DFT results

monoclinic C28H10F8Se4 [P2_1/c, no. 14] was studied in optB88-vdW (remark: doubtful: the result may owe much to the strain of another method's geometry), where its average electron effective mass equals 4.68 m_0.
Within PET-OMat-S (machine-learned potential), Mg2Hf2Nb [I4/mmm] (remark: doubtful: it relaxed to a cell whose proportions differ from the given one's by over 8%) is found to have an average volume per atom of 21.8 Å³ per atom.
Within r2SCAN, monoclinic SrCuNiP2 [C2, no. 5] is found to have a near-Fermi-level density of states (DOS, window half-width ≈ 0.4 eV) of 0.330 states/eV per atom and an energy relative to the I-4m2 ordering of -7.784 meV atom⁻¹.
Within DD-r2SCANH, BaGa4O7 [Pmn21] (-0.5% biaxial strain in the (001) plane) is found to have a calculated energy band gap of 6.11 eV.
Within r2SCAN+rVV10, tetragonal Sc4IrCu3 [P4/mmm, no. 123] is found to have an average volume per atom of 16.7 Å³ per atom.
Within r2SCAN, orthorhombic Zr2Ag2Tl3Sn [Fmmm, no. 69] is found to have a near-Fermi-level density of states (DOS, window half-width ≈ 0.2 eV) of 0.396 states/eV per atom.
Within PBEsol, tetragonal FePdPt2Ni4 [P-4m2, no. 115] is found to have a near-Fermi-level density of states (DOS, window half-width ≈ 0.4 eV) of 1.210 states/eV per atom, a spin polarization near the Fermi level of -39.79 % and a maximum local spin moment of 2.899 μ_B.
Within MS-B86bl, tetragonal MgCuSTe [P4/mmm, no. 123] is found to have an average volume per atom of 20.0 Å³ per atom.
Within r2SCAN+rVV10, trigonal Ca2MnI6 [P-31m, no. 162] (at 0.5 GPa) is found to have a magnetization M of 0.56 μB/atom.
Within r2SCAN, GaAl2B2Sb5 [R3m] is found to have an average volume per atom of 24.8 Å³ per atom.
Within WC, trigonal Zn7HgSe7Te [P3m1, no. 156] (remark: doubtful: the gap is so narrow that the bands may be crossed or inverted) is found to have a calculated smallest direct gap of 0.096 eV.
monoclinic WAlO4 [C2/m, no. 12] (+2.4% biaxial (001) strain at constant perpendicular cell length) was studied in r2SCAN, where its strain energy Es equals 20.45 meV atom⁻¹ and its mean biaxial stress (tension positive) equals 13.53 GPa.
tetragonal Mg2Nb2Sc [I4/mmm, no. 139] was studied in r2SCAN, where its average volume per atom equals 20.0 Å³ per atom.
orthorhombic Sr4Ni3As [Pmm2, no. 25] was studied in PBEsol+DMFT, where its calculated energy band gap equals 0.00 eV.
FeCuC5N6O [I4mm] (+1.6% biaxial strain in the (110) plane) was studied in PBEsol, where its maximum local spin moment equals 0.631 μ_B, its strain energy Es equals 2.414 meV atom⁻¹ and its mean biaxial stress (tension positive) equals 1.408 GPa.
Within PBEsol, monoclinic Ta5Ag3 [C2/m, no. 12] ((010) in-plane biaxial strain of +0.8%) is found to have a near-Fermi-level density of states (DOS, window half-width ≈ 0.2 eV) of 0.848 states/eV per atom, a strain energy Es of 1.858 meV atom⁻¹ and a mean biaxial stress (tension positive) of 2.322 GPa.